DFT results

Task: estimate the LDA result for a (100) film of BaAg2Ge2 (about 9 Å thick, with Cu for the outermost Ag).
Answer: workfunction 3.44 eV

Q: What does r2SCAN give for ordered Zr0.5Ti0.5FeIrGa (P-4m2, no. 115)?
A: The volume per atom is 14.0 Å³/atom.